Simulation summary

At the r2SCAN+D3(BJ) level, CdHg<sub>5</sub>Se<sub>2</sub>Te<sub>4</sub> (space group Cm) shows a volume of 32.8 Å³/atom.
According to HSE12, CaMg<sub>5</sub>As<sub>4</sub> (space group P-3m1) ((10-10)-plane biaxial strain: -3%) has a calculated band gap of 1.63 eV.
According to HSE, HfTiMnIr (space group P4mm) has a lowest optical phonon at the zone centre (negative if imaginary) of 125.5 cm⁻¹.
At the LDA level, Mg2Rh3In (space group Cmmm) shows an energy of formation of -0.49 eV/atom.
At the rVV10 level, SnHgSe<sub>2</sub> (space group Pmmn) (remark: doubtful) shows an extinction coefficient at 589 nm of 3.344.
According to GGA-PBEsol, V<sub>2</sub>ZnPd<sub>5</sub> (space group I4/mmm) (remark: without LO-TO splitting) has a top optical phonon of 250 cm-1.
At the r²SCAN level, BeZnCdS<sub>2</sub>Se (space group P2<sub>1</sub>) shows a mean electron mass of 0.22 m_e.
At the GGA-PBEsol level, TlHHfF<sub>6</sub> (space group P1) shows a static permittivity of 9.8.